{"compound": "bare Cu(111) versus β-Si3N4(0001) with 6.0 OH and 6.0 NH per nm²", "system": "initial uptake of trichloro(cyclopentadienyl)hafnium with no inhibitor, precursor at 10 Pa", "method": "transition-state theory on r2SCAN+rVV10 (no better than guessing on published processes)", "remark": "this method missed its lab check on sticking probabilities; first steps on ideal surfaces, not a film's selectivity; the limits are for a further step that takes 1 s or no time; the slab has a lower form; this approach missed its lab check on selectivity", "lower bound on log₁₀(r_Cu(111)/r_Si3N4) for hydroxylated Si3N4 at 150 °C": 1.7, "lower bound on log₁₀(r_Cu(111)/r_Si3N4) for hydroxylated Si3N4 at 250 °C": -0.9, "lower bound on log₁₀(r_Cu(111)/r_Si3N4) for hydroxylated Si3N4 at 350 °C": -2.7, "upper limit of log10 of the uptake rate on Cu(111) over that on hydroxylated Si3N4 at 150 °C": 4.6, "upper limit of log10 of the uptake rate on Cu(111) over that on hydroxylated Si3N4 at 250 °C": 4.8, "upper limit of log10 of the uptake rate on Cu(111) over that on hydroxylated Si3N4 at 350 °C": 4.9}